Relaxed structures from a DFT study of N on O's site in MgZnO2 (Pmc21)

They can include metastable forms and reference structures, such as a clean host or a free molecule. Learned potentials proposed many of the starting structures, and made any amorphous part.

A periodic cell (Mg16NO31Zn16, charge -1), relaxed in r2SCAN:
64
Lattice="-6.5291 5.614 5.1527 -6.5291 5.614 -5.1527 -6.5291 -5.614 5.1527" pbc="T T T"
Mg -6.53 4.63 -2.596
Mg -9.777 4.675 -2.57
O -8.169 3.712 -1.995
O -4.891 3.713 -1.995
O -9.827 6.547 -1.984
Mg -9.784 0.96 0.002
Mg -6.53 0.951 -0.024
Mg -3.276 0.959 0.002
Zn -11.415 3.765 -0.004
Zn -8.136 3.762 -0.008
Zn -4.925 3.763 -0.008
Mg -9.769 6.589 -0.019
Zn -11.409 9.352 -0.006
Mg -13.059 0.969 0.133
O -11.384 1.897 0.558
O -8.146 1.866 0.57
O -4.914 1.866 0.57
O -13.059 4.707 0.599
O -9.774 4.719 0.586
O -11.418 7.462 0.578
O -13.059 10.265 0.566
O -6.53 4.704 0.665
Mg -9.812 -0.939 2.583
Mg -6.53 -0.945 2.565
Zn -14.627 1.834 2.599
Zn -11.492 1.834 2.6
Zn -8.156 1.877 2.561
Zn -4.904 1.877 2.561
Mg -13.059 4.62 2.573
Mg -9.782 4.662 2.556
Mg -6.53 4.69 2.633
Zn -14.7 7.453 2.569
Zn -11.418 7.453 2.568
N -13.059 0.899 3.136
O -8.165 -1.832 3.157
O -4.894 -1.832 3.157
O -9.762 0.934 3.169
O -6.53 0.922 3.176
O -14.721 3.78 3.158
O -11.396 3.78 3.158
O -8.162 3.757 3.158
O -4.898 3.757 3.158
O -16.331 6.52 3.185
O -13.059 6.504 3.16
O -9.787 6.52 3.184
Zn -8.175 -1.849 5.149
Mg -13.059 0.96 5.128
Mg -9.821 0.975 5.134
Mg -6.53 0.959 5.146
Zn -14.69 3.732 5.139
Zn -11.428 3.731 5.139
Zn -8.18 3.738 5.148
O -8.206 -3.717 5.711
O -9.816 -0.894 5.739
O -8.171 1.848 5.731
O -13.059 4.702 5.747
O -14.689 1.872 5.792
O -11.429 1.871 5.793
O -16.32 4.701 5.763
O -9.798 4.701 5.762
Mg -9.807 -0.951 7.709
Zn -14.676 1.877 7.777
Zn -11.442 1.877 7.777
O -13.059 0.932 8.426

A periodic cell (Mg16NO31Zn16, charge +1, atomic moments summing to 1.6 μB), relaxed in r2SCAN with forces of up to 0.11 eV/Å left:
64
Lattice="-6.5291 5.614 5.1527 -6.5291 5.614 -5.1527 -6.5291 -5.614 5.1527" pbc="T T T"
Mg -6.529 4.522 -2.566
O -8.185 3.727 -1.974
O -4.873 3.726 -1.974
O -9.761 6.548 -1.981
Mg -9.793 0.954 -0.001
Mg -6.53 0.961 0.002
Mg -3.268 0.954 0
Zn -8.178 3.733 0.009
Zn -4.883 3.734 0.009
Zn -11.432 3.761 -0.009
Mg -13.059 6.573 0.01
Mg -9.798 6.575 0.005
Zn -11.423 9.363 0.002
O -11.432 1.873 0.594
O -8.168 1.856 0.602
O -4.893 1.857 0.603
O -13.059 4.698 0.606
O -9.798 4.702 0.599
O -6.531 4.67 0.608
O -11.426 7.482 0.584
O -13.059 10.322 0.625
Mg -9.794 -0.962 2.576
Mg -6.53 -0.956 2.566
Mg -3.265 -0.961 2.577
Zn -14.706 1.936 2.557
Zn -11.41 1.936 2.556
Zn -8.159 1.868 2.579
Zn -4.9 1.868 2.579
Mg -6.53 4.642 2.588
Mg -13.06 4.685 2.578
Mg -9.78 4.672 2.572
Zn -14.703 7.465 2.573
Zn -11.414 7.465 2.574
N -13.059 0.96 3.069
O -8.159 -1.859 3.161
O -4.901 -1.86 3.161
O -9.827 0.934 3.171
O -6.53 0.92 3.183
O -8.164 3.742 3.169
O -4.896 3.742 3.17
O -14.7 3.778 3.165
O -11.419 3.777 3.165
O -16.336 6.536 3.182
O -13.059 6.548 3.182
O -9.781 6.535 3.182
Mg -6.531 -4.658 5.134
Zn -8.158 -1.853 5.144
Mg -9.792 0.962 5.158
Zn -8.166 3.749 5.155
Zn -14.695 3.76 5.159
Zn -11.423 3.76 5.159
Mg -13.059 0.926 5.259
O -8.158 -3.741 5.747
O -14.686 1.864 5.724
O -11.433 1.864 5.724
O -8.163 1.867 5.737
O -13.059 4.699 5.748
O -9.791 -0.911 5.751
O -16.329 4.7 5.761
O -9.789 4.7 5.761
Mg -9.81 -0.942 7.724
Zn -14.691 1.874 7.73
Zn -11.427 1.874 7.729
O -13.059 0.913 8.315

A periodic cell (Mg16NO31Zn16, charge +3, atomic moments summing to 1.5 μB), relaxed in r2SCAN with forces of up to 0.11 eV/Å left:
64
Lattice="-6.5291 5.614 5.1527 -6.5291 5.614 -5.1527 -6.5291 -5.614 5.1527" pbc="T T T"
O -6.53 5.508 -3.625
O -9.759 6.517 -1.987
O -8.246 3.673 -1.907
O -4.812 3.673 -1.907
Mg -6.529 4.435 -1.712
Zn -11.098 9.162 -0.122
Mg -9.774 0.931 -0.027
Mg -6.529 0.934 -0.009
Mg -3.285 0.931 -0.027
Zn -11.441 3.825 -0.038
Mg -9.773 6.522 -0.016
Mg -13.058 6.554 0.012
Zn -8.339 3.626 0.083
Zn -4.719 3.626 0.083
O -6.529 4.662 0.38
O -11.402 1.903 0.46
O -8.159 1.801 0.628
O -4.899 1.801 0.628
O -13.058 4.698 0.618
O -9.82 4.701 0.639
O -11.417 7.45 0.579
Zn -14.868 1.963 2.416
Zn -11.248 1.963 2.416
N -13.057 0.775 2.455
Mg -6.528 4.52 2.474
Mg -9.806 -0.968 2.56
Mg -6.529 -0.955 2.552
Mg -3.253 -0.968 2.56
Zn -8.145 1.785 2.587
Zn -4.913 1.784 2.587
Mg -16.301 4.667 2.582
Mg -13.058 4.651 2.577
Mg -9.814 4.667 2.582
Zn -14.673 7.448 2.571
Zn -11.444 7.448 2.57
O -8.158 -1.842 3.146
O -4.9 -1.842 3.146
O -8.162 3.724 3.149
O -4.894 3.723 3.147
O -9.828 0.903 3.166
O -6.529 0.896 3.208
O -14.685 3.715 3.157
O -11.43 3.715 3.156
O -16.293 6.504 3.181
O -13.058 6.519 3.177
O -9.824 6.505 3.181
Mg -6.53 -4.393 4.876
Zn -8.49 3.548 5.032
Zn -8.147 -1.789 5.115
Mg -9.814 0.909 5.137
Zn -14.644 3.74 5.139
Zn -11.474 3.739 5.139
O -8.186 -3.71 5.613
O -8.17 1.836 5.734
O -14.739 1.881 5.742
O -11.379 1.881 5.741
O -16.317 4.692 5.746
O -13.059 4.687 5.743
O -9.8 4.691 5.746
O -9.768 -0.913 5.792
Mg -13.059 0.994 5.861
Zn -14.852 1.935 7.736
Zn -11.265 1.935 7.736
O -13.058 0.876 8.054

A periodic cell (Mg16NO31Zn16, atomic moments summing to 0.7 μB), relaxed in r2SCAN with forces of up to 0.10 eV/Å left:
64
Lattice="-6.5291 5.614 5.1527 -6.5291 5.614 -5.1527 -6.5291 -5.614 5.1527" pbc="T T T"
Mg -9.794 4.666 -2.571
Mg -6.529 4.567 -2.548
O -8.183 3.724 -1.976
O -4.876 3.724 -1.976
O -9.811 6.542 -1.978
Mg -13.059 0.971 0.011
Mg -9.791 0.956 0.003
Mg -6.529 0.956 -0.007
Mg -3.268 0.956 0.004
Zn -8.172 3.739 0.009
Zn -4.888 3.74 0.009
Zn -11.427 3.755 -0.006
Mg -13.059 6.573 0.002
Mg -9.798 6.581 -0.01
Zn -11.428 9.366 0.005
O -11.414 1.878 0.577
O -8.157 1.859 0.588
O -4.902 1.859 0.588
O -13.059 4.699 0.604
O -9.794 4.709 0.596
O -6.53 4.681 0.612
O -11.429 7.482 0.589
O -13.059 10.324 0.632
Mg -6.53 -0.952 2.572
Mg -9.794 -0.948 2.581
Zn -14.692 1.887 2.576
Zn -11.426 1.886 2.573
Zn -8.154 1.87 2.578
Zn -4.906 1.871 2.578
Mg -13.059 4.657 2.577
Mg -9.78 4.665 2.569
Mg -6.53 4.66 2.589
Zn -14.703 7.464 2.576
Zn -11.414 7.464 2.577
N -13.058 0.96 3.084
O -8.16 -1.86 3.159
O -4.9 -1.86 3.158
O -9.777 0.928 3.174
O -6.53 0.916 3.184
O -14.71 3.779 3.164
O -11.409 3.778 3.164
O -8.156 3.754 3.171
O -4.904 3.755 3.171
O -16.335 6.531 3.183
O -13.059 6.533 3.174
O -9.783 6.53 3.184
Zn -8.162 -1.859 5.147
Mg -9.792 0.967 5.142
Zn -14.696 3.755 5.15
Zn -11.423 3.754 5.149
Mg -13.061 0.931 5.197
Zn -8.161 3.752 5.158
O -8.174 -3.737 5.733
O -9.795 -0.905 5.749
O -14.686 1.864 5.733
O -11.435 1.863 5.732
O -8.162 1.868 5.741
O -16.329 4.699 5.762
O -13.059 4.698 5.751
O -9.79 4.699 5.762
Mg -9.809 -0.948 7.721
Zn -14.689 1.871 7.732
Zn -11.43 1.872 7.731
O -13.059 0.92 8.337

A periodic cell (Mg16NO31Zn16, charge +2, atomic moments summing to 0.8 μB), relaxed in r2SCAN with forces of up to 0.12 eV/Å left:
64
Lattice="-6.5291 5.614 5.1527 -6.5291 5.614 -5.1527 -6.5291 -5.614 5.1527" pbc="T T T"
O -6.531 5.465 -3.689
Mg -9.761 4.663 -2.585
O -9.727 6.542 -1.994
O -8.252 3.639 -1.909
O -4.805 3.638 -1.908
Mg -6.529 4.456 -1.885
Zn -11.435 3.83 -0.05
Zn -11.125 9.192 -0.095
Mg -9.779 0.946 -0.025
Mg -6.529 0.942 -0.012
Mg -3.279 0.945 -0.025
Mg -9.758 6.54 -0.023
Mg -13.058 6.564 0.003
Zn -8.299 3.641 0.073
Zn -4.76 3.641 0.073
O -11.382 1.935 0.435
O -6.53 4.635 0.43
O -8.158 1.803 0.626
O -4.901 1.803 0.626
O -13.058 4.712 0.609
O -9.804 4.712 0.625
O -11.414 7.454 0.576
Zn -14.716 1.922 2.422
Zn -11.4 1.922 2.422
Mg -6.529 -0.942 2.543
Mg -6.529 4.54 2.497
Mg -9.826 -0.952 2.567
N -13.058 0.729 2.568
Zn -8.171 1.789 2.587
Zn -4.888 1.788 2.586
Mg -16.305 4.647 2.571
Mg -13.058 4.643 2.571
Mg -9.81 4.647 2.571
Zn -14.691 7.419 2.575
Zn -11.425 7.419 2.574
O -8.165 -1.819 3.128
O -4.893 -1.818 3.128
O -9.86 0.928 3.159
O -6.529 0.912 3.198
O -14.687 3.719 3.156
O -11.428 3.718 3.156
O -8.157 3.724 3.167
O -4.9 3.723 3.165
O -16.314 6.488 3.176
O -13.058 6.51 3.173
O -9.802 6.488 3.176
Mg -6.53 -4.476 5.019
Zn -8.154 -1.784 5.102
Mg -9.829 0.927 5.13
Zn -8.463 3.578 5.058
Zn -14.652 3.742 5.137
Zn -11.465 3.742 5.136
O -8.206 -3.679 5.588
Mg -13.059 0.969 5.733
O -8.173 1.84 5.73
O -13.059 4.694 5.733
O -9.784 -0.902 5.777
O -14.725 1.887 5.763
O -11.392 1.886 5.762
O -16.317 4.702 5.751
O -9.8 4.702 5.751
Zn -14.794 1.925 7.776
Zn -11.323 1.925 7.776
O -13.058 0.868 8.133

A periodic cell (Mg16NO31Zn16, charge +5), relaxed in r2SCAN with forces of up to 0.28 eV/Å left:
64
Lattice="-6.5291 5.614 5.1527 -6.5291 5.614 -5.1527 -6.5291 -5.614 5.1527" pbc="T T T"
O -4.96 3.721 -2.06
O -7.855 4.136 -1.962
O -9.789 6.589 -1.914
N -7.09 5.084 -1.515
O -7.006 5.037 -0.252
Zn -4.565 3.625 -0.167
Zn -11.12 9.373 -0.212
Mg -9.79 0.949 0.021
Mg -6.481 0.965 0.022
Zn -11.511 3.816 0.028
Mg -13.027 6.602 0.016
Mg -3.21 0.947 0.078
Mg -9.851 6.689 0.055
O -13.058 10.279 0.1
Zn -8.463 3.651 0.456
O -8.136 1.846 0.576
O -11.419 1.899 0.591
O -4.853 1.898 0.565
O -13.076 4.774 0.675
O -9.901 4.818 0.651
O -11.521 7.674 0.708
Mg -12.885 9.163 1.692
Zn -4.927 1.854 2.534
Zn -14.969 2.093 2.51
Zn -11.109 2.05 2.479
Mg -9.83 -0.912 2.579
Mg -6.533 -0.936 2.606
Mg -3.328 -0.844 2.589
Zn -8.089 1.773 2.588
Mg -13.037 4.642 2.624
Mg -9.855 4.742 2.62
Zn -14.687 7.093 2.589
Zn -11.293 7.377 2.69
O -8.224 3.724 2.973
O -4.852 3.733 3.031
O -8.188 -1.777 3.223
O -4.868 -1.8 3.227
O -9.761 0.948 3.214
O -6.486 0.93 3.225
O -14.711 3.832 3.193
O -11.423 3.757 3.217
Mg -6.53 4.628 3.205
O -16.34 6.529 3.222
O -12.998 6.55 3.204
O -9.715 6.53 3.293
Zn -8.374 3.773 4.975
Mg -6.512 -4.577 5.093
Zn -8.106 -1.805 5.175
Mg -9.744 1.042 5.169
Zn -14.641 3.808 5.187
Zn -11.455 3.776 5.198
O -9.776 -0.839 5.721
O -8.112 -3.715 5.786
O -11.345 1.917 5.796
O -14.767 1.958 5.81
O -16.281 4.741 5.787
O -13.035 4.733 5.798
O -9.798 4.709 5.811
O -8.04 2.053 5.891
Mg -13.062 1.137 5.956
Mg -9.813 -0.913 7.664
Zn -14.788 2.015 7.805
Zn -11.31 1.992 7.793
O -13.048 0.954 8.063

A periodic cell (Mg16NO31Zn16, charge +4, atomic moments summing to 0.8 μB), relaxed in r2SCAN with forces of up to 0.23 eV/Å left:
64
Lattice="-6.5291 5.614 5.1527 -6.5291 5.614 -5.1527 -6.5291 -5.614 5.1527" pbc="T T T"
Mg -6.342 4.268 -3.115
O -4.836 3.725 -2.096
O -9.831 6.599 -1.958
O -7.958 4.193 -1.842
N -7.15 5.23 -1.358
Zn -4.732 3.685 -0.158
O -6.75 4.876 -0.109
Zn -11.181 9.274 -0.112
Mg -9.793 0.93 -0.003
Mg -6.501 0.954 0.012
Mg -3.261 0.968 0.049
Zn -11.48 3.814 0.023
Mg -13.041 6.589 -0.004
Mg -9.801 6.611 0.007
O -13.054 10.34 0.178
Zn -8.373 3.631 0.327
O -8.156 1.813 0.596
O -11.428 1.881 0.577
O -4.899 1.919 0.564
O -9.843 4.754 0.645
O -11.444 7.514 0.612
O -13.071 4.743 0.653
Zn -4.955 1.888 2.532
Zn -14.976 2.071 2.505
Zn -11.103 2.056 2.461
Zn -14.645 7.177 2.512
Mg -9.733 -0.937 2.556
Mg -6.497 -0.944 2.594
Mg -3.293 -0.846 2.593
Zn -8.108 1.804 2.596
Mg -13.033 4.648 2.606
Mg -9.822 4.734 2.614
Zn -11.366 7.417 2.577
O -8.217 3.72 3.068
O -4.853 3.75 3.099
O -8.128 -1.813 3.218
O -4.843 -1.814 3.217
O -9.783 0.918 3.18
O -6.507 0.922 3.197
O -14.697 3.813 3.177
O -11.415 3.757 3.2
Mg -6.532 4.626 3.248
O -13.013 6.54 3.198
O -16.295 6.555 3.198
O -9.775 6.543 3.26
Mg -6.534 -4.509 5.02
Mg -9.8 0.981 5.137
Zn -8.332 3.719 5.072
Zn -8.145 -1.795 5.178
Zn -14.637 3.788 5.171
Zn -11.44 3.763 5.188
O -9.823 -0.881 5.732
O -8.137 -3.72 5.769
O -14.751 1.932 5.79
O -11.377 1.898 5.778
O -8.145 1.921 5.78
O -16.291 4.714 5.758
O -13.03 4.716 5.784
O -9.793 4.716 5.803
Mg -13.07 1.056 5.957
Mg -9.811 -0.912 7.687
Zn -14.827 1.987 7.778
Zn -11.289 1.982 7.762
O -13.048 0.949 8.076

A periodic cell (Mg16NO31Zn16, charge -1), relaxed in r2SCAN:
64
Lattice="-6.5291 5.614 5.1527 -6.5291 5.614 -5.1527 -6.5291 -5.614 5.1527" pbc="T T T"
Mg -9.783 4.67 -2.566
Mg -6.524 4.68 -2.578
O -8.15 3.755 -1.99
O -4.894 3.755 -2.005
O -9.785 6.55 -1.986
Mg -6.514 0.946 -0.012
Mg -3.273 0.947 -0.011
Mg -9.78 0.956 -0.019
Zn -11.422 3.675 0.013
Zn -8.185 3.745 0.006
Zn -4.894 3.747 -0.013
Mg -9.789 6.598 -0.017
Zn -11.423 9.403 0.005
N -11.423 1.857 0.563
O -8.125 1.855 0.576
O -4.894 1.86 0.576
O -13.064 4.748 0.586
O -9.782 4.749 0.588
O -6.525 4.68 0.604
O -11.423 7.501 0.571
O -13.084 10.297 0.6
Zn -11.422 1.868 2.471
Mg -9.793 -0.933 2.575
Mg -6.533 -0.944 2.586
Zn -14.647 1.854 2.564
Zn -8.198 1.854 2.563
Zn -4.894 1.87 2.566
Mg -16.309 4.639 2.571
Mg -13.033 4.642 2.552
Mg -9.813 4.642 2.554
Mg -6.536 4.64 2.57
Zn -14.671 7.486 2.574
Zn -11.422 7.484 2.559
O -4.894 -1.821 3.132
O -14.671 3.747 3.148
O -8.174 3.747 3.148
O -16.283 6.506 3.146
O -8.166 -1.858 3.161
O -13.061 0.905 3.24
O -9.783 0.907 3.24
O -6.531 0.935 3.168
O -11.423 3.76 3.217
O -4.894 3.756 3.161
O -13.042 6.52 3.171
O -9.803 6.521 3.172
Mg -6.537 -4.658 5.134
Mg -6.527 0.984 5.136
Zn -14.667 3.745 5.139
Zn -8.179 3.745 5.139
Zn -8.133 -1.869 5.158
Mg -13.045 0.954 5.193
Mg -9.8 0.955 5.193
Zn -11.423 3.723 5.185
O -8.191 -3.759 5.729
O -14.687 1.87 5.739
O -8.159 1.87 5.739
O -9.792 -0.933 5.757
O -11.423 1.853 5.806
O -16.291 4.683 5.753
O -13.055 4.703 5.768
O -9.79 4.704 5.768
Zn -14.703 1.872 7.726
Zn -11.423 1.873 7.825
O -13.09 0.892 8.299

A periodic cell (Mg16NO31Zn16, charge +1, atomic moments summing to 1.6 μB), relaxed in r2SCAN with forces of up to 0.16 eV/Å left:
64
Lattice="-6.5291 5.614 5.1527 -6.5291 5.614 -5.1527 -6.5291 -5.614 5.1527" pbc="T T T"
Mg -6.532 4.635 -2.569
O -8.17 3.747 -1.989
O -4.894 3.75 -1.985
O -9.788 6.534 -1.979
Mg -9.706 0.886 -0.017
Mg -6.518 0.965 -0.004
Mg -3.27 0.965 -0.005
Zn -4.896 3.748 0
Zn -11.429 3.782 -0.03
Zn -8.155 3.754 -0.005
Mg -9.793 6.583 -0.008
Zn -11.423 9.348 -0.002
O -8.161 1.875 0.597
O -4.894 1.871 0.589
O -13.054 4.709 0.586
O -9.797 4.703 0.586
O -6.529 4.699 0.6
O -11.423 7.475 0.589
O -13.057 10.294 0.611
N -11.419 1.982 0.658
Mg -9.784 -0.982 2.585
Mg -6.529 -0.947 2.561
Mg -3.26 -0.948 2.561
Zn -11.416 1.834 2.641
Zn -14.702 1.872 2.583
Zn -8.143 1.873 2.584
Zn -4.894 1.869 2.575
Mg -13.065 4.668 2.566
Mg -9.781 4.667 2.566
Mg -6.522 4.651 2.572
Zn -14.686 7.483 2.575
Zn -11.424 7.484 2.575
O -4.894 -1.849 3.15
O -11.423 3.725 3.131
O -8.146 -1.869 3.165
O -13.048 0.917 3.168
O -9.79 0.913 3.173
O -6.527 0.921 3.174
O -14.684 3.752 3.161
O -8.16 3.753 3.161
O -4.894 3.751 3.166
O -16.333 6.534 3.187
O -13.057 6.533 3.178
O -9.789 6.532 3.177
Mg -6.609 -4.721 5.131
Zn -8.164 -1.859 5.148
Mg -6.526 0.973 5.145
Zn -14.676 3.736 5.149
Zn -8.169 3.741 5.149
Zn -11.423 3.751 5.148
Mg -13.057 0.954 5.159
Mg -9.786 0.953 5.162
O -8.155 -3.739 5.749
O -14.684 1.858 5.74
O -11.422 1.867 5.724
O -8.163 1.864 5.742
O -13.05 4.699 5.736
O -9.797 4.7 5.736
O -9.79 -0.916 5.753
O -16.316 4.673 5.765
Mg -9.794 -0.965 7.725
Zn -14.689 1.868 7.726
Zn -11.42 1.881 7.709
O -13.039 0.922 8.336

A periodic cell (Mg16NO31Zn16, atomic moments summing to 0.7 μB), relaxed in r2SCAN with forces of up to 0.13 eV/Å left:
64
Lattice="-6.5291 5.614 5.1527 -6.5291 5.614 -5.1527 -6.5291 -5.614 5.1527" pbc="T T T"
Mg -9.787 4.667 -2.578
Mg -6.53 4.658 -2.567
O -8.163 3.747 -1.988
O -4.894 3.751 -1.998
O -9.788 6.542 -1.982
Mg -9.768 0.888 -0.063
Mg -6.531 0.963 0.004
Mg -3.257 0.964 0.005
Zn -8.167 3.747 0
Zn -4.896 3.747 -0.011
Zn -11.419 3.768 0.004
Mg -9.788 6.583 -0.01
Zn -11.423 9.349 0.004
N -11.409 1.938 0.629
O -8.192 1.855 0.58
O -4.894 1.867 0.586
O -13.06 4.72 0.598
O -9.784 4.722 0.6
O -6.528 4.686 0.597
O -11.423 7.471 0.587
O -13.06 10.286 0.609
Mg -9.789 -0.953 2.582
Mg -6.529 -0.947 2.574
Zn -14.678 1.866 2.577
Zn -11.438 1.865 2.577
Zn -8.172 1.869 2.576
Zn -4.896 1.868 2.575
Mg -6.525 4.643 2.561
Mg -13.05 4.665 2.575
Mg -9.797 4.666 2.578
Zn -14.681 7.483 2.568
Zn -11.423 7.479 2.577
O -4.893 -1.841 3.147
O -16.313 6.511 3.138
O -8.155 -1.864 3.163
O -13.064 0.912 3.208
O -9.795 0.919 3.195
O -6.533 0.929 3.169
O -14.683 3.752 3.156
O -11.423 3.769 3.19
O -8.162 3.755 3.157
O -4.893 3.752 3.167
O -13.057 6.537 3.185
O -9.788 6.538 3.187
Mg -6.541 -4.723 5.109
Mg -6.529 0.968 5.141
Zn -14.673 3.738 5.147
Zn -8.172 3.742 5.148
Zn -8.15 -1.868 5.151
Mg -13.052 0.955 5.173
Mg -9.796 0.956 5.165
Zn -11.423 3.752 5.162
O -8.125 -3.759 5.733
O -9.79 -0.928 5.741
O -14.687 1.863 5.742
O -11.423 1.868 5.75
O -8.16 1.864 5.734
O -16.313 4.671 5.757
O -13.062 4.707 5.758
O -9.785 4.708 5.759
Mg -9.79 -0.978 7.705
Zn -14.69 1.869 7.727
Zn -11.415 1.886 7.736
O -13.05 0.906 8.308

A periodic cell (Mg16NO31Zn16, charge +3, atomic moments summing to 1.5 μB), relaxed in r2SCAN with forces of up to 0.23 eV/Å left:
64
Lattice="-6.5291 5.614 5.1527 -6.5291 5.614 -5.1527 -6.5291 -5.614 5.1527" pbc="T T T"
Mg -6.512 4.452 -2.465
O -8.211 3.703 -1.978
O -4.832 3.685 -1.959
O -9.824 6.511 -1.924
Mg -9.646 0.84 -0.114
Zn -11.446 3.961 -0.123
Mg -6.535 0.966 0.005
Mg -3.318 0.963 -0.014
N -11.624 1.834 -0.024
Zn -8.213 3.71 -0.022
Zn -4.853 3.71 0.007
Mg -9.816 6.539 0.02
Zn -11.446 9.322 0.004
O -6.544 4.695 0.536
O -8.185 1.854 0.598
O -4.927 1.859 0.622
O -13.07 4.688 0.58
O -9.818 4.66 0.607
O -11.428 7.444 0.595
O -13.082 10.159 0.715
Mg -13.315 0.798 0.855
Mg -6.528 4.323 2.429
Mg -6.541 -0.93 2.542
Mg -3.221 -0.91 2.531
Zn -14.636 7.458 2.532
Mg -9.814 -0.942 2.562
Zn -8.178 1.833 2.575
Zn -4.913 1.823 2.595
Mg -9.793 4.639 2.571
Mg -13.079 4.68 2.554
Zn -11.458 7.442 2.559
Zn -14.896 1.995 2.658
O -13.086 0.886 2.939
Zn -11.419 1.907 2.968
O -4.874 -1.817 3.073
O -11.45 3.771 3.135
O -16.304 6.529 3.096
O -8.158 -1.845 3.154
O -9.827 0.913 3.152
O -6.556 0.919 3.18
O -8.176 3.731 3.155
O -4.885 3.735 3.171
O -14.7 3.808 3.192
O -13.056 6.525 3.193
O -9.785 6.502 3.172
O -5.795 -4.262 4.188
Mg -13.112 0.919 5.05
Zn -8.172 -1.871 5.146
Mg -9.764 0.9 5.133
Mg -6.545 0.969 5.142
Zn -8.183 3.705 5.139
Zn -11.443 3.836 5.145
Zn -14.687 3.756 5.157
O -11.46 1.848 5.596
O -9.795 -0.932 5.743
O -14.683 1.836 5.731
O -8.186 1.838 5.722
O -13.079 4.703 5.741
O -9.787 4.701 5.723
O -8.291 -3.706 5.823
O -16.345 4.673 5.752
Zn -11.098 2.063 7.485
Zn -15.016 2.053 7.612
Mg -9.81 -0.964 7.693

A periodic cell (Mg16NO31Zn16, charge +2, atomic moments summing to 0.8 μB), relaxed in r2SCAN with forces of up to 0.37 eV/Å left:
64
Lattice="-6.5291 5.614 5.1527 -6.5291 5.614 -5.1527 -6.5291 -5.614 5.1527" pbc="T T T"
Mg -6.534 4.476 -2.461
O -8.222 3.688 -1.981
O -4.843 3.691 -1.981
O -9.828 6.504 -1.955
Mg -9.696 0.897 -0.103
Zn -11.382 3.904 -0.095
Mg -6.542 0.958 -0.008
Mg -3.329 0.955 -0.015
Zn -8.22 3.714 -0.02
Zn -4.844 3.712 -0.016
Mg -9.812 6.552 -0.008
Zn -11.442 9.353 -0.001
N -11.51 1.934 0.315
O -6.534 4.701 0.507
O -8.174 1.856 0.608
O -4.937 1.864 0.611
O -13.045 4.684 0.58
O -9.775 4.713 0.633
O -11.427 7.459 0.571
O -13.095 10.136 0.724
Mg -13.274 0.802 0.754
Mg -6.522 4.319 2.396
Mg -6.536 -0.93 2.535
Mg -3.234 -0.934 2.505
Zn -11.445 1.882 2.533
Zn -14.651 7.447 2.514
Zn -11.464 7.448 2.538
Mg -9.821 -0.914 2.573
Zn -8.209 1.825 2.591
Zn -4.916 1.818 2.589
Zn -14.855 1.955 2.64
Mg -9.802 4.639 2.592
Mg -13.061 4.656 2.554
O -13.122 0.868 2.959
O -8.166 -1.837 3.146
O -4.879 -1.777 3.089
O -11.443 3.709 3.134
O -8.165 3.74 3.146
O -16.271 6.507 3.107
O -9.877 0.945 3.163
O -6.567 0.925 3.171
O -4.882 3.739 3.156
O -14.697 3.787 3.173
O -13.051 6.516 3.176
O -9.792 6.516 3.171
O -5.652 -4.243 4.392
Mg -13.082 0.95 5.029
Zn -8.146 -1.874 5.148
Mg -6.546 0.953 5.136
Zn -11.454 3.735 5.142
Zn -8.184 3.696 5.132
Zn -14.699 3.781 5.142
Mg -9.835 0.944 5.15
O -9.789 -0.924 5.719
O -8.195 1.825 5.699
O -14.683 1.854 5.71
O -13.07 4.696 5.726
O -9.804 4.685 5.691
O -8.298 -3.719 5.802
O -11.494 1.834 5.771
O -16.343 4.699 5.757
Zn -15.03 2.065 7.586
Mg -9.797 -0.964 7.678
Zn -11.233 1.998 7.707

A periodic cell (Mg16NO31Zn16, charge +5), relaxed in r2SCAN with forces of up to 0.36 eV/Å left:
64
Lattice="-6.5291 5.614 5.1527 -6.5291 5.614 -5.1527 -6.5291 -5.614 5.1527" pbc="T T T"
O -6.349 4.93 -4.289
O -9.774 6.492 -2.016
O -8.233 3.729 -1.93
O -4.803 3.701 -1.931
Mg -6.513 4.544 -1.905
Mg -9.757 6.593 -0.075
Mg -9.542 0.816 -0.011
Mg -6.462 0.983 0.03
Mg -3.207 0.959 0.003
Zn -11.405 4.219 0.017
Mg -13.056 6.624 0.04
Zn -11.203 9.219 -0.048
Zn -8.232 3.682 0.051
Zn -4.807 3.672 0.059
O -6.524 4.708 0.336
O -4.828 1.843 0.642
O -13.108 4.705 0.62
O -9.747 4.752 0.638
O -11.389 7.443 0.612
O -8.114 1.862 0.662
N -12.556 0.493 1.08
O -12.697 0.814 2.363
Zn -14.935 1.998 2.414
Mg -6.518 4.608 2.512
Mg -9.719 -1.034 2.622
Mg -6.547 -0.954 2.59
Mg -3.298 -1.004 2.603
Zn -4.916 1.848 2.594
Zn -8.051 1.854 2.62
Mg -16.353 4.68 2.647
Mg -13.082 4.684 2.595
Mg -9.767 4.691 2.593
Zn -14.633 7.498 2.613
Zn -11.453 7.456 2.606
Zn -11.161 1.979 3.124
O -14.701 3.745 3.136
O -11.425 3.802 3.137
O -9.681 0.847 3.201
O -6.483 0.874 3.244
O -4.92 3.747 3.2
O -8.139 3.759 3.18
O -16.299 6.546 3.241
O -13.062 6.529 3.221
O -9.82 6.513 3.21
O -8.055 -2.022 3.274
O -5.026 -2.061 3.352
Mg -6.702 -3.498 4.258
Zn -8.402 3.64 5.083
Zn -14.621 3.78 5.103
Mg -9.693 0.916 5.178
Zn -11.449 3.899 5.155
Zn -8.297 -1.734 5.263
O -11.341 1.929 5.518
O -8.078 -3.678 5.65
O -14.708 1.916 5.614
Mg -13.038 1.019 5.766
O -8.137 1.899 5.788
O -16.284 4.658 5.806
O -13.062 4.723 5.796
O -9.794 4.711 5.8
O -9.857 -0.862 5.863
Zn -14.986 1.885 7.517
Zn -11.193 1.859 7.538
O -13.027 0.984 7.831
